First-principles data

Q: What does r2SCAN give for Co6Si2B in P-62m?
A: The net magnetization is 0.00 μB/atom.

Task: estimate the r2SCAN result for RaYbSi4N7 in P6_3mc.
Answer: net magnetization 0.00 μB/atom

Q: What does r2SCAN give for CsFeRuAs2 in I-4m2?
A: The net magnetization is 0.00 μB/atom.

Task: estimate the r²SCAN+rVV10 result for HgNp2Cl6 in C2/m.
Answer: net magnetization 0.00 μB/atom